First-principles data

Calculations on an In atom (bonded to 5 O; 3.47 Å from the defect) at interstitial H (charge -1; as H on metal; nearest metals In at 1.8 Å, Ga at 2.5 Å, Zn at 2.7 Å, In at 3.0 Å and Ga at 3.1 Å) in amorphous oxide with a metal composition of In:Ga:Zn = 3:2:1 with r2SCAN meta-GGA (remark: such values missed their lab check, which had only other elements; a learned potential made the glass; usually not the lowest form at this charge) yield a ¹¹⁵In quadrupole coupling C_Q (eQV_zz/h) of 260 MHz and a ηQ of 0.48.

With HSE06 on r2SCAN geometries, we obtain for an In atom (bonded to 5 O; 2.80 Å from the defect) at an O vacancy with one H 3.6 Å away (charge -1; as H on metal; the missing O was bonded to 2 In and 1 Ga; the metals nearest to the vacant site are Zn at 1.5 Å, In at 1.9 Å, Zn at 2.1 Å, Zn at 2.6 Å and Ga at 3.0 Å) in amorphous InGaZnO4 quenched at 270 K/ps (remark: such values missed their lab check, which had only other elements; a learned potential made the glass; metals trap two of the electrons, and in HSE06 such forms are almost never as stable as charge +1; includes a lasting rearrangement of the glass) a ¹¹⁵In quadrupole coupling C_Q (eQV_zz/h) of 197 MHz.

Calculations on an In atom (bonded to 6 O at 2.10 to 2.30 Å) (the lower in coupling of 2 such) in amorphous indium-zinc oxide (2:1 In:Zn) (melt-quench model no. 3, without defects) with LAK on r2SCAN geometries (remark: such values missed their lab check, which had only other elements; a learned potential made the glass) yield a ¹¹⁵In quadrupole coupling C_Q (eQV_zz/h) of 135 MHz.

With HSE06 on r2SCAN geometries, we obtain for an In atom (bonded to 6 O; 3.01 Å from the defect) at interstitial H (charge -1; as H on metal; nearest metals In at 1.8 Å, In at 2.6 Å, In at 2.9 Å, In at 3.0 Å and In at 3.1 Å) in amorphous oxide with a metal composition of In:Ga:Zn = 10:1:1 (remark: such values missed their lab check, which had only other elements; a learned potential made the glass; the structure isn't a minimum in HSE06; usually not the lowest form at this charge) a ¹¹⁵In quadrupole coupling C_Q (eQV_zz/h) of 233 MHz.

With LAK on r2SCAN geometries, we obtain for an In atom (neighbours O at 2.08, 2.13, 2.20, 2.46 and 2.57 Å; H at 1.75 Å; nearest metal Ga at 3.02 Å; 1.75 Å from the defect) at an O vacancy holding two H (charge +2; as one H on metal and a hydroxyl; the missing O was bonded to 2 In and 1 Zn; nearest metals In at 1.8 Å, Zn at 2.5 Å, Zn at 2.7 Å, In at 2.8 Å and Zn at 3.2 Å) in amorphous oxide with a metal composition of In:Ga:Zn = 2:1:2 (remark: such values missed their lab check, which had only other elements; a learned potential made the glass; the structure isn't a minimum in HSE06; includes a lasting rearrangement of the glass) a ¹¹⁵In quadrupole coupling C_Q (eQV_zz/h) of -385 MHz and a ηQ of 0.27.

Calculations on an In atom (with a share of the trapped electrons; neighbours O at 2.10, 2.17, 2.24 and 2.29 Å; nearest metal In at 2.92 Å; 1.67 Å from the defect) at an O vacancy with one H 4.1 Å away (charge -1; as H on metal; the missing O was bonded to 3 In and 1 Ga; the metals nearest to the vacant site are In at 1.6 Å, In at 1.7 Å, In at 2.5 Å, In at 3.3 Å and In at 3.4 Å) in amorphous oxide with a metal composition of In:Ga:Zn = 4:1:1 with LAK on r2SCAN geometries (remark: such values missed their lab check, which had only other elements; a learned potential made the glass; it may ionize in a larger cell; metals trap two of the electrons, and in HSE06 such forms are almost never as stable as charge +1; the sign means little, as η is near 1) yield a ¹¹⁵In quadrupole coupling C_Q (eQV_zz/h) of -255 MHz and a ηQ of 0.99.

Calculations on an In atom (bonded to 6 O; 3.78 Å from the defect) at an O vacancy with one H 2.9 Å away (charge -1; as H on metal; the missing O was bonded to 1 In and 2 Ga; the metals nearest to the vacant site are Ga at 1.4 Å, Ga at 1.6 Å, In at 2.2 Å, Ga at 2.8 Å and Ga at 3.5 Å) in amorphous oxide with a metal composition of In:Ga:Zn = 2:3:1 with HSE06 on r2SCAN geometries (remark: such values missed their lab check, which had only other elements; a learned potential made the glass; metals trap two of the electrons, and in HSE06 such forms are almost never as stable as charge +1) yield a ¹¹⁵In quadrupole coupling C_Q (eQV_zz/h) of -231 MHz.

Calculations on an In atom (bonded to 6 O; 3.70 Å from the defect) at an O vacancy with one H 4.4 Å away (charge +1; as H on metal; the missing O was bonded to 1 In and 2 Ga; the metals nearest to the vacant site are Ga at 2.1 Å, Ga at 2.5 Å, In at 2.7 Å, In at 3.1 Å and Ga at 3.2 Å) in amorphous In-Ga oxide (In:Ga = 2:1) with LAK on r2SCAN geometries (remark: such values missed their lab check, which had only other elements; a learned potential made the glass) yield a ¹¹⁵In quadrupole coupling C_Q (eQV_zz/h) of -124 MHz.

With HSE06 on r2SCAN geometries, we obtain for an In atom (bonded to 6 O; 3.04 Å from the defect) at an O vacancy holding one H (charge +1; as H on metal; the missing O was bonded to 4 In; nearest metals In at 2.3 Å, In at 2.4 Å, In at 2.5 Å, In at 2.5 Å and In at 3.0 Å) in amorphous In2O3 (remark: such values missed their lab check, which had only other elements; a learned potential made the glass; the sign means little, as η is near 1) a ¹¹⁵In quadrupole coupling C_Q (eQV_zz/h) of 182 MHz.

Calculations on an In atom (bonded to 5 O; to 6 O without the defect; 3.85 Å from the defect) at interstitial H (charge -1; as H on metal; nearest metals Ga at 1.5 Å, Ga at 1.9 Å, Ga at 2.8 Å, In at 3.0 Å and Ga at 3.1 Å) in amorphous In-Ga oxide (In:Ga = 1:2) with r2SCAN meta-GGA (remark: such values missed their lab check, which had only other elements; a learned potential made the glass; usually not the lowest form at this charge) yield a ¹¹⁵In quadrupole coupling C_Q (eQV_zz/h) of -270 MHz and a ηQ of 0.65.

With LAK on r2SCAN geometries, we obtain for an In atom (with a share of the trapped electrons; neighbours O at 2.08, 2.18 and 2.22 Å; nearest metal Zn at 2.97 Å; 5.04 Å from the defect) at an O vacancy holding one H (charge -1; as H on metal; the missing O was bonded to 1 In and 2 Zn; nearest metals Zn at 1.7 Å, Zn at 1.9 Å, In at 2.1 Å, Zn at 3.3 Å and Zn at 3.5 Å) in amorphous indium-zinc oxide (1:1 In:Zn) (remark: such values missed their lab check, which had only other elements; a learned potential made the glass; it may ionize in a larger cell; metals trap two of the electrons, and in HSE06 such forms are almost never as stable as charge +1; the sign means little, as η is near 1) a ¹¹⁵In quadrupole coupling C_Q (eQV_zz/h) of 273 MHz and a ηQ of 0.97.

With r2SCAN with semicore states, we obtain for an In atom (bonded to 5 O at 2.06 to 2.20 Å) in amorphous indium-gallium oxide (3:1 In:Ga) (melt-quench model no. 7, without defects) (remark: such values missed their lab check, which had only other elements; a learned potential made the glass) a ¹¹⁵In quadrupole coupling C_Q (eQV_zz/h) of -174 MHz.

With r2SCAN with semicore states, we obtain for an In atom (bonded to 6 O at 2.14 to 2.32 Å) in amorphous In-Ga-Zn oxide (In:Ga:Zn = 5:1:6) (defect-free, quenched sample 5) (remark: such values missed their lab check, which had only other elements; a learned potential made the glass) a ¹¹⁵In quadrupole coupling C_Q (eQV_zz/h) of 165 MHz.

Calculations on an In atom (bonded to 6 O; to 7 O without the defect; 2.93 Å from the defect) at interstitial H (charge -1; as a hydroxyl; nearest metals Zn at 2.4 Å, In at 2.6 Å, In at 2.6 Å, In at 2.7 Å and In at 2.9 Å) in amorphous indium-zinc oxide (5:1 In:Zn) with HSE06 on r2SCAN geometries (remark: such values missed their lab check, which had only other elements; a learned potential made the glass; metals trap two of the electrons, and in HSE06 such forms are almost never as stable as charge +1; includes a lasting rearrangement of the glass) yield a ¹¹⁵In quadrupole coupling C_Q (eQV_zz/h) of 194 MHz.

With LAK on r2SCAN geometries, we obtain for an In atom (bonded to 5 O and 1 H; to 6 O without the defect; 2.32 Å from the defect) at an O vacancy holding one H (charge +1; as H on metal; the missing O was bonded to 2 In, 1 Ga and 1 Zn; nearest metals Ga at 1.8 Å, Zn at 2.3 Å, In at 2.6 Å, In at 2.9 Å and In at 3.1 Å) in amorphous oxide with a metal composition of In:Ga:Zn = 3:1:1 (remark: such values missed their lab check, which had only other elements; a learned potential made the glass) a ¹¹⁵In quadrupole coupling C_Q (eQV_zz/h) of -260 MHz.

Calculations on an In atom (bonded to 6 O at 2.09 to 2.47 Å) in amorphous indium-gallium oxide (1:1 In:Ga) (melt-quench model no. 8, without defects) with LAK on r2SCAN geometries (remark: such values missed their lab check, which had only other elements; a learned potential made the glass) yield a ¹¹⁵In quadrupole coupling C_Q (eQV_zz/h) of 302 MHz.

Calculations on an In atom (bonded to 6 O; 3.92 Å from the defect) (the lower in coupling of 2 such) at interstitial H (charge -1; as H on metal; nearest metals Zn at 1.7 Å, In at 1.9 Å, In at 2.2 Å, In at 2.8 Å and In at 3.2 Å) in amorphous In-Ga-Zn oxide (In:Ga:Zn = 3:1:2) with LAK on r2SCAN geometries (remark: such values missed their lab check, which had only other elements; a learned potential made the glass; usually not the lowest form at this charge) yield a ¹¹⁵In quadrupole coupling C_Q (eQV_zz/h) of -293 MHz.

Calculations on an In atom (bonded to 6 O; 3.79 Å from the defect) at an O vacancy holding one H (charge -1; as H on metal; the missing O was bonded to 1 In, 1 Ga and 2 Zn; nearest metals Zn at 1.6 Å, Ga at 1.7 Å, Zn at 2.0 Å, In at 2.6 Å and Zn at 3.2 Å) in amorphous oxide with a metal composition of In:Ga:Zn = 4:2:3 with r2SCAN meta-GGA (remark: such values missed their lab check, which had only other elements; a learned potential made the glass; it may ionize in a larger cell; metals trap two of the electrons, and in HSE06 such forms are almost never as stable as charge +1) yield a ¹¹⁵In quadrupole coupling C_Q (eQV_zz/h) of -190 MHz and a ηQ of 0.89.

Calculations on an In atom (bonded to 6 O; 2.81 Å from the defect) at interstitial H (charge +1; as a hydroxyl; nearest metals Zn at 2.6 Å, Ga at 2.8 Å, In at 2.8 Å, In at 2.8 Å and Ga at 2.9 Å) in amorphous oxide with a metal composition of In:Ga:Zn = 2:1:3 with HSE06 on r2SCAN geometries (remark: such values missed their lab check, which had only other elements; a learned potential made the glass; includes a lasting rearrangement of the glass) yield a ¹¹⁵In quadrupole coupling C_Q (eQV_zz/h) of 175 MHz.

With r2SCAN meta-GGA, we obtain for an In atom (bonded to 5 O; 3.88 Å from the defect) at an O vacancy holding two H (charge 0; as two H on metals; the missing O was bonded to 3 Ga; nearest metals Ga at 2.0 Å, Ga at 2.1 Å, Ga at 2.5 Å, Ga at 3.4 Å and In at 3.5 Å) in amorphous indium-gallium oxide (1:5 In:Ga) (remark: such values missed their lab check, which had only other elements; a learned potential made the glass) a ¹¹⁵In quadrupole coupling C_Q (eQV_zz/h) of -299 MHz and a ηQ of 0.71.

Calculations on an In atom (bonded to 5 O; 2.70 Å from the defect) at interstitial H (charge -1; as a hydroxyl; nearest metals Ga at 2.5 Å, Ga at 2.7 Å, In at 2.7 Å, In at 2.7 Å and Zn at 2.8 Å) in amorphous oxide with a metal composition of In:Ga:Zn = 1:4:1 with r2SCAN meta-GGA (remark: such values missed their lab check, which had only other elements; a learned potential made the glass; metals trap two of the electrons, and in HSE06 such forms are almost never as stable as charge +1; includes a lasting rearrangement of the glass) yield a ¹¹⁵In quadrupole coupling C_Q (eQV_zz/h) of 276 MHz and a ηQ of 0.27.

Calculations on an In atom (bonded to 5 O at 2.02 to 2.26 Å) in amorphous oxide with a metal composition of In:Ga:Zn = 5:1:3 (melt-quench model no. 5, without defects) with r2SCAN with semicore states (remark: such values missed their lab check, which had only other elements; a learned potential made the glass) yield a ¹¹⁵In quadrupole coupling C_Q (eQV_zz/h) of -158 MHz.